transition-state theory on optB88-vdW//r2SCAN+rVV10 (no better than guessing on published processes) predicts that the initial uptake of MoO2Cl2 after the inhibitor methanesulfonic acid (100 Pa; a full layer wherever it stays) on bare Mo(110) versus amorphous Si₃N₄ with 4.3 NH₂ and 4.3 NH per nm² (precursor pressure at the surface 10 Pa) (remark: r2SCAN+rVV10 missed its lab check on sticking probabilities; first steps on ideal surfaces, not a film's selectivity; one patch of a glass that a learned potential made; the limits are for a further step that takes 1 s or no time; the slab has a lower form; this approach missed its lab check on selectivity; uptake on Mo(110) is rough; uptake on Si3N4 may be too high) has a lower limit of log10 of the uptake-rate ratio Mo(110)/Si₃N₄ at 250 °C of -1.4, a lower limit of log10 of the uptake-rate ratio Mo(110)/Si₃N₄ at 400 °C of -3.9, a lower limit of log10 of the uptake-rate ratio Mo(110)/Si₃N₄ at 550 °C of -5.6, an upper limit of log10 of the uptake rate on Mo(110) over that on Si₃N₄ at 250 °C of 4.5, an upper limit of log10 of the uptake rate on Mo(110) over that on Si₃N₄ at 400 °C of 3.6 and an upper limit of log10 of the uptake rate on Mo(110) over that on Si₃N₄ at 550 °C of 3.0.